At the DFT-PBEsol level, Bi3Pd8P (No. 8) (remark: doubtful: the cell and its end members may not have kept one structure) shows an energy of mixing from Pd2P and Pd2Bi in the Cmc21 structure of -13.80 meV/atom.